Computed values

- zinc-blende AlP [F-43m], Y on Al's site: r²SCAN (remark: this charge state isn't settled) nearest-neighbour Y–P distance, charge state +1 2.63 angstrom, off-centre displacement of the Y atom at charge +1 0.53 angstrom
- Br2 adsorbed on bare TiN(100), coverage 0.86 per nm², reacted: split into 2 × Br (on Ti), 1 Br-Br bond opened: vdW-DF2 d_min(Br_ads-Ti_surf) 2.54 angstrom
- Zn-substituted wurtzite GaN, 18.8% on cation sites, with 6.25% of N sites vacant to compensate, single-domain, fully relaxed Ga39Zn9N45 supercell, one special quasi-random structure: GGA-PBEsol (remark: not checked against measurements; the gap is narrow, which makes responses unsure) 33 component of the piezoelectric stress tensor e 0.80 C/m2, 31 component of the piezoelectric stress tensor e -0.45 C/m2, 15 component of the piezoelectric stress tensor e -0.28 C/m2, e31,f -0.68 C/m2
- aqueous reaction Si(NH2)3-NHSiH3 + HF2⁻ (Si–N scission, SiN_x cluster model), 3 additional explicit water molecules, 1 M etchant, associative pathway, not the lowest path found: ωB97M-V/C-PCM//B3LYP-D4 (remark: this method missed its lab check; ωB97M-V's Si-N barriers are far below those from measured etch rates) ΔG‡ at 25 °C (maximum rise in G from the reactants or any prior minimum) 74.8 kJ/mol
- RuAl [Pm-3m], vacancy-mediated Sn diffusion, occupying the Al lattice site, associated with a missing Al atom: PBEsol on r2SCAN geometries (remark: not checked against measurements; a structure wasn't relaxed in its final electronic state; activation energies built on it missed their lab check) 3D migration barrier 3.37 eV, highest transition-state energy among the impurity hops, referenced to the ground-state impurity–vacancy complex 3.35 eV
- Ge [Fd-3m], [111] tensile test at a constant confining pressure of 4 GPa, other stresses relaxed, stress and strain measured from the hydrostatically compressed state: r²SCAN interatomic distance for the most elongated Ge–Ge neighbor pair under 12.5% tensile strain 2.643 angstrom, interatomic distance for the most elongated Ge–Ge neighbor pair under 15% tensile strain 2.700 angstrom, interatomic distance for the most elongated Ge–Ge neighbor pair under 17.5% tensile strain 2.756 angstrom, interatomic distance for the most elongated Ge–Ge neighbor pair under 20% tensile strain 2.820 angstrom, interatomic distance for the most elongated Ge–Ge neighbor pair under 22.5% tensile strain 2.887 angstrom, interatomic distance for the most elongated Ge–Ge neighbor pair under 25% tensile strain 2.949 angstrom
- organosilicate glass (SiCOH) with one methyl group to three Si (modelled as Si30C10O55H30), one triplet O2 molecule: r2SCAN on r2SCAN+rVV10 geometries (remark: not checked against measurements; the glass is a bond-switching model; the search can miss sites where the gas takes an electron or reacts; in some cells what the saddle joins is unconfirmed, or the top is approximate, as no saddle converged) permeation energy barrier ΔE_perm (top of the easiest pathway through the glass, with the free gas as zero), median value for 5 cells 0.47 eV, 5-cell median of the bottleneck energy on the easiest diffusion path through the glass, relative to the most stable site 0.55 eV
- monoclinic HfO2 [P21/c], Sc on Hf's site, charge 0, spin 1/2, about C1 symmetry, nucleus: O with 3 Hf at 2.04 to 2.19 Å, 2.7 Å from the atom with the most spin: r2SCAN on HSE06 geometries (remark: a lower, rearranged state exists; the sign means little, as η is near 1) quadrupolar coupling constant χ of oxygen-17 -1.57 MHz
- the gas-phase oxidative addition W(CO)5 + Si2H6 → W(SiH3)2(CO)5: ωB97X-D3(BJ) Hirshfeld charge of W in the first reactant 0.13 e, length of the Si-Si bond of the second reactant that undergoes reaction 2.33 angstrom, second-reactant Si–Si Mayer bond order for the bond that reacts 0.95, q_Hirshfeld(Si) at the reaction site in reactant 2 0.2 e
- amorphous Si3N4 film surface with NH2 and NH site densities of 4.3 and 4.3 nm⁻², respectively, HfI4 adsorbed on a full inhibitor layer of acetylacetone (enol) (bound by Hacac + NH2* → C5H7O2* + NH3; 3.4 per nm²), lateral cell area 1.16 nm², under 10 Pa of gas: transition-state theory on r2SCAN+rVV10 (remark: not checked against measurements; one patch of a glass that a learned potential made; the slab has a lower form; with estimated vibrations) log10(equilibrium coverage) of the molecularly adsorbed species at 250 °C, as a fraction of sites and with reactions neglected -1.7
- polar o-ZrO2 with 6.25% of the cations replaced by Sc and 1.56% of the O sites left vacant as compensation, (111)-oriented film at +2% epitaxial strain, biaxial, one Zr30Sc2O63 special quasirandom structure, uniform switching through the t-phase: r2SCAN+rVV10 mean distance moved by the anions relative to the cations 0.489 angstrom, effective charge per anion over the polarization reversal path -1.96 e
- CF3COOH adsorbed on the hydroxylated anatase TiO2 (001) surface (4.7 terminal OH nm⁻²), molecular adsorbate, areal density 0.78 nm⁻²: r2SCAN+rVV10 (remark: not checked against measurements; the real surface's reconstruction is left out) adsorption energy (negative if bound) -0.97 eV